[DD-RSH-CAM] gallium aluminum antimonide GaAlSb2 in P-4m2, substitutional Te impurity at the Sb site, an ordered alloy (remark: this method missed its lab check): highest stable defect charge state = 1 e, minimum stable charge state = 0.00 e